Compound; Case; Theory; Remark; Result
amorphous InGaO_x (In/Ga = 1/5); O atom (bonded to 3 Ga at 1.83 to 1.99 Å), defect-free, melt-quenched sample 2; r²SCAN with semicore states; "such values missed their lab check; a learned potential made the glass"; oxygen-17 quadrupolar coupling C_Q 4.45 MHz
amorphous In-Ga oxide (In:Ga = 1:1); O atom (bonded to 2 In and 2 Ga at 1.83 to 2.17 Å), defect-free, quenched sample 2; r²SCAN with semicore states; "such values missed their lab check; a learned potential made the glass"; oxygen-17 quadrupolar coupling C_Q 2.30 MHz
amorphous InGaZnO4 (cooled at 270 K/ps); "O atom (neighbours Ga at 1.80 Å (which has 4 O), In at 2.05 Å (5 O), In at 2.21 Å (5 O); 3.08 Å from the defect) at interstitial H (charge -1; as H on metal; nearest metals In at 1.8 Å, In at 2.8 Å, Zn at 3.1 Å, Ga at 3.1 Å and Zn at 3.3 Å)"; HSE06 on r²SCAN geometries; "such values missed their lab check; a learned potential made the glass; usually not the lowest form at this charge"; "oxygen-17 quadrupolar coupling C_Q 5.67 MHz; EFG asymmetry parameter η 0.58"
amorphous In-Ga-Zn oxide (In:Ga:Zn = 2:1:3); O atom (bonded to 1 In, 1 Ga and 2 Zn at 1.90 to 2.12 Å), defect-free, quenched sample 2; r2SCAN meta-GGA; "such values missed their lab check; a learned potential made the glass"; "oxygen-17 quadrupolar coupling C_Q -3.24 MHz; EFG asymmetry parameter η 0.65"
amorphous InZnO_x (In/Zn = 1/1); "O atom (bonded to 3 In; 2.89 Å from the defect) at interstitial H (charge -1; as a hydroxyl; nearest metals Zn at 2.0 Å, In at 2.4 Å, In at 2.7 Å, In at 2.7 Å and In at 3.0 Å)"; LAK on r²SCAN geometries; "such values missed their lab check; a learned potential made the glass; metals trap two of the electrons, and in HSE06 such forms are almost never as stable as charge +1"; oxygen-17 quadrupolar coupling C_Q 4.85 MHz
amorphous In-Ga-Zn oxide (In:Ga:Zn = 1:3:6); O atom (bonded to 1 In and 2 Zn at 1.95 to 2.06 Å), defect-free, quenched sample 3; HSE06 on r²SCAN geometries; "such values missed their lab check; a learned potential made the glass"; oxygen-17 quadrupolar coupling C_Q 3.54 MHz
amorphous GaZnO_x (Ga/Zn = 1/1); "O atom (bonded to 2 Ga and 2 Zn; 3.54 Å from the defect) at interstitial H (charge +1; as a hydroxyl; nearest metals Ga at 2.4 Å, Ga at 2.5 Å, Ga at 2.5 Å, Zn at 2.6 Å and Zn at 2.7 Å)"; r2SCAN meta-GGA; "such values missed their lab check; a learned potential made the glass"; "oxygen-17 quadrupolar coupling C_Q -3.17 MHz; EFG asymmetry parameter η 0.66"
amorphous InGaO_x (In/Ga = 3/1); "O atom (of a hydroxyl; neighbours In at 2.08 Å (which has 5 O), In at 2.19 Å (6 O); H at 0.970 Å; 0.97 Å from the defect) at interstitial H (charge +1; as a hydroxyl; nearest metals In at 2.6 Å, In at 2.6 Å, Ga at 2.8 Å, In at 2.8 Å and In at 3.2 Å)"; r2SCAN meta-GGA; "such values missed their lab check; a learned potential made the glass; includes a lasting rearrangement of the glass"; "oxygen-17 quadrupolar coupling C_Q -6.87 MHz; EFG asymmetry parameter η 0.45"
amorphous InZnO_x (In/Zn = 5/1); "O atom (bonded to 2 In and 1 Zn; 2.73 Å from the defect) at interstitial H (charge +1; as a hydroxyl; nearest metals In at 2.4 Å, Zn at 2.5 Å, In at 2.6 Å, Zn at 2.9 Å and In at 3.2 Å)"; LAK on r²SCAN geometries; "such values missed their lab check; a learned potential made the glass; the sign means little, as η is near 1"; oxygen-17 quadrupolar coupling C_Q -4.31 MHz
amorphous In-Ga-Zn oxide (In:Ga:Zn = 2:1:1); "O atom (bonded to 2 In and 1 Ga; to 3 In and 1 Ga without the defect; 2.69 Å from the defect) at an O vacancy (charge +2; the missing O was bonded to 2 In and 2 Ga; nearest metals In at 2.2 Å, In at 2.5 Å, Ga at 2.5 Å, Ga at 2.6 Å and In at 3.0 Å)"; HSE06 on r²SCAN geometries; "such values missed their lab check; a learned potential made the glass; includes a lasting rearrangement of the glass"; oxygen-17 quadrupolar coupling C_Q 3.59 MHz
a-InGaZnO (In:Ga:Zn = 1:2:1); "O atom (neighbours Ga at 1.87 Å (which has 4 O), In at 2.11 Å (5 O), In at 2.22 Å (6 O), In at 2.58 Å (4 O); 2.07 Å from the defect) at an O vacancy (charge 0; the missing O was bonded to 3 In and 1 Ga; nearest metals In at 1.3 Å, Ga at 2.0 Å, In at 2.4 Å, In at 2.5 Å and Zn at 3.1 Å)"; HSE06 on r²SCAN geometries; "such values missed their lab check; a learned potential made the glass"; "oxygen-17 quadrupolar coupling C_Q 4.70 MHz; EFG asymmetry parameter η 0.36"
amorphous InGaO_x (In/Ga = 2/1); O atom (bonded to 2 In and 1 Ga at 1.88 to 2.14 Å), defect-free, melt-quenched sample 2; r²SCAN with semicore states; "such values missed their lab check; a learned potential made the glass"; oxygen-17 quadrupolar coupling C_Q 5.98 MHz
amorphous Ga2O3; "O atom (bonded to 3 Ga; 3.63 Å from the defect) at an O vacancy holding two H (charge +2; as one H on metal and a hydroxyl; the missing O was bonded to 4 Ga; nearest metals Ga at 1.8 Å, Ga at 2.1 Å, Ga at 2.2 Å, Ga at 2.4 Å and Ga at 3.3 Å)"; HSE06 on r²SCAN geometries; "such values missed their lab check; a learned potential made the glass"; oxygen-17 quadrupolar coupling C_Q 5.53 MHz
amorphous In2O3; "O atom (bonded to 4 In; 2.77 Å from the defect) at an O vacancy (charge +2; the missing O was bonded to 3 In; nearest metals In at 2.5 Å, In at 2.7 Å, In at 2.8 Å, In at 2.9 Å and In at 3.6 Å)"; LAK on r²SCAN geometries; "such values missed their lab check; a learned potential made the glass"; oxygen-17 quadrupolar coupling C_Q 2.47 MHz
a-InGaZnO (In:Ga:Zn = 1:1:2); "O atom (bonded to 2 In and 2 Zn; to 1 In and 2 Zn without the defect; 3.56 Å from the defect) at an O vacancy holding one H (charge -1; as H on metal; the missing O was bonded to 1 In, 1 Ga and 2 Zn; nearest metals Zn at 2.0 Å, Ga at 2.0 Å, In at 2.1 Å, Zn at 2.3 Å and Zn at 3.4 Å)"; HSE06 on r²SCAN geometries; "such values missed their lab check; a learned potential made the glass; it may ionize in a larger cell; metals trap two of the electrons, and in HSE06 such forms are almost never as stable as charge +1"; oxygen-17 quadrupolar coupling C_Q 2.41 MHz
a-InGaZnO (In:Ga:Zn = 1:4:1); "O atom (bonded to 2 Ga and 1 Zn; 2.70 Å from the defect) at an O vacancy (charge 0; the missing O was bonded to 1 In and 1 Ga; nearest metals Ga at 1.6 Å, In at 1.7 Å, Ga at 2.8 Å, Zn at 3.0 Å and Ga at 3.7 Å)"; HSE06 on r²SCAN geometries; "such values missed their lab check; a learned potential made the glass"; oxygen-17 quadrupolar coupling C_Q 5.38 MHz
amorphous In-Ga-Zn oxide (In:Ga:Zn = 4:2:3); "O atom (bonded to 2 In and 1 Ga; 3.31 Å from the defect) at an O vacancy holding one H (charge +1; as H on metal; the missing O was bonded to 2 In and 2 Ga; nearest metals Ga at 1.8 Å, Ga at 2.1 Å, In at 2.5 Å, In at 2.5 Å and Zn at 3.2 Å)"; HSE06 on r²SCAN geometries; "such values missed their lab check; a learned potential made the glass"; oxygen-17 quadrupolar coupling C_Q 5.29 MHz
a-InGaZnO (In:Ga:Zn = 2:2:1); O atom (bonded to 1 In and 2 Ga at 1.80 to 2.25 Å), defect-free, melt-quenched sample 3; HSE06 on r²SCAN geometries; "such values missed their lab check; a learned potential made the glass"; oxygen-17 quadrupolar coupling C_Q 4.69 MHz
a-InGaZnO (In:Ga:Zn = 3:2:1); O atom (bonded to 3 In at 2.07 to 2.13 Å), defect-free, melt-quenched sample 2; HSE06 on r²SCAN geometries; "such values missed their lab check; a learned potential made the glass"; oxygen-17 quadrupolar coupling C_Q 6.39 MHz
a-InGaZnO (In:Ga:Zn = 2:1:2); "O atom (bonded to 2 In and 2 Ga; 3.59 Å from the defect) at interstitial H (charge -1; as H on metal; nearest metals Ga at 1.7 Å, Ga at 1.8 Å, In at 2.7 Å, Zn at 3.0 Å and Ga at 3.3 Å)"; HSE06 on r²SCAN geometries; "such values missed their lab check; a learned potential made the glass; usually not the lowest form at this charge; the sign means little, as η is near 1"; oxygen-17 quadrupolar coupling C_Q 2.01 MHz
a-InGaZnO (In:Ga:Zn = 5:1:3); "O atom (bonded to 2 In, 1 Ga and 1 Zn; 3.10 Å from the defect) at an O vacancy (charge +2; the missing O was bonded to 2 In and 2 Zn; nearest metals Zn at 2.3 Å, In at 2.6 Å, Zn at 2.8 Å, In at 2.8 Å and Ga at 3.1 Å)"; r2SCAN meta-GGA; "such values missed their lab check; a learned potential made the glass; includes a lasting rearrangement of the glass"; "oxygen-17 quadrupolar coupling C_Q -3.26 MHz; EFG asymmetry parameter η 0.74"
amorphous InZnO_x (In/Zn = 1/3); "O atom (bonded to 2 In and 1 Zn; 3.83 Å from the defect) at interstitial H (charge -1; as a hydroxyl; nearest metals Zn at 2.0 Å, Zn at 2.2 Å, Zn at 2.6 Å, In at 2.6 Å and Zn at 2.7 Å)"; LAK on r²SCAN geometries; "such values missed their lab check; a learned potential made the glass; it may ionize in a larger cell; metals trap two of the electrons, and in HSE06 such forms are almost never as stable as charge +1; the sign means little, as η is near 1"; oxygen-17 quadrupolar coupling C_Q -4.03 MHz
amorphous InZnO_x (In/Zn = 2/1); "O atom (neighbours In at 2.11 Å (which has 6 O), In at 2.20 Å (6 O), In at 2.22 Å (6 O), In at 2.58 Å (4 O); 2.79 Å from the defect) at an O vacancy holding one H (charge +1; as H on metal; the missing O was bonded to 3 In; nearest metals In at 2.0 Å, In at 2.1 Å, In at 2.8 Å, In at 3.3 Å and In at 3.7 Å)"; HSE06 on r²SCAN geometries; "such values missed their lab check; a learned potential made the glass"; "oxygen-17 quadrupolar coupling C_Q -1.80 MHz; EFG asymmetry parameter η 0.66"
amorphous GaZnO_x (Ga/Zn = 5/1); "O atom (bonded to 3 Ga; 4.00 Å from the defect) at interstitial H (charge -1; as H on metal; nearest metals Ga at 1.6 Å, Ga at 2.4 Å, Ga at 2.9 Å, Ga at 3.0 Å and Zn at 3.1 Å)"; r2SCAN meta-GGA; "such values missed their lab check; a learned potential made the glass; usually not the lowest form at this charge; the sign means little, as η is near 1"; "oxygen-17 quadrupolar coupling C_Q -4.92 MHz; EFG asymmetry parameter η 0.95"
a-InGaZnO (In:Ga:Zn = 3:1:1); "O atom (bonded to 1 In, 1 Ga and 2 Zn; 2.77 Å from the defect) at an O vacancy holding one H (charge -1; as H on metal; the missing O was bonded to 2 In and 1 Zn; nearest metals Ga at 1.1 Å, Zn at 1.8 Å, Zn at 2.0 Å, In at 3.3 Å and Zn at 3.4 Å)"; LAK on r²SCAN geometries; "such values missed their lab check; a learned potential made the glass; it may ionize in a larger cell; metals trap two of the electrons, and in HSE06 such forms are almost never as stable as charge +1"; oxygen-17 quadrupolar coupling C_Q 3.15 MHz
amorphous In-Ga-Zn oxide (In:Ga:Zn = 1:3:2); "O atom (bonded to 2 Ga and 1 Zn; 3.04 Å from the defect) at an O vacancy holding two H (charge 0; as two H on metals; the missing O was bonded to 2 Ga and 1 Zn; nearest metals Ga at 1.7 Å, Zn at 2.0 Å, Ga at 2.0 Å, Ga at 3.1 Å and In at 3.4 Å)"; HSE06 on r²SCAN geometries; "such values missed their lab check; a learned potential made the glass"; oxygen-17 quadrupolar coupling C_Q 5.82 MHz
a-InGaZnO (In:Ga:Zn = 5:1:6); "O atom (bonded to 1 In and 2 Zn; 3.46 Å from the defect) at an O vacancy holding one H (charge -1; as H on metal; the missing O was bonded to 3 In; nearest metals In at 1.9 Å, In at 2.2 Å, In at 2.4 Å, In at 2.5 Å and Ga at 3.6 Å)"; r2SCAN meta-GGA; "such values missed their lab check; a learned potential made the glass; it may ionize in a larger cell; metals trap two of the electrons, and in HSE06 such forms are almost never as stable as charge +1; includes a lasting rearrangement of the glass; the sign means little, as η is near 1"; "oxygen-17 quadrupolar coupling C_Q -3.23 MHz; EFG asymmetry parameter η 0.94"
a-InGaZnO (In:Ga:Zn = 4:1:1); "O atom (bonded to 3 In and 1 Ga; 3.51 Å from the defect) at interstitial H (charge +1; as a hydroxyl; nearest metals In at 2.6 Å, Zn at 2.6 Å, In at 2.7 Å, In at 2.8 Å and Ga at 3.2 Å)"; LAK on r²SCAN geometries; "such values missed their lab check; a learned potential made the glass"; oxygen-17 quadrupolar coupling C_Q -2.70 MHz
a-InGaZnO (In:Ga:Zn = 1:1:4); "O atom (bonded to 1 In and 3 Zn; 3.38 Å from the defect) at interstitial H (charge -1; as a hydroxyl; nearest metals Zn at 2.2 Å, Zn at 2.4 Å, Zn at 2.4 Å, Ga at 2.6 Å and In at 2.9 Å)"; LAK on r²SCAN geometries; "such values missed their lab check; a learned potential made the glass; it may ionize in a larger cell; metals trap two of the electrons, and in HSE06 such forms are almost never as stable as charge +1; the sign means little, as η is near 1"; oxygen-17 quadrupolar coupling C_Q 2.81 MHz